niobium titanium phosphate (R3c) by r²SCAN shifted to the HSE06 gap -> n_⊥c (λ = 589 nm) 1.87, refractive index along the c axis at 589 nm 1.84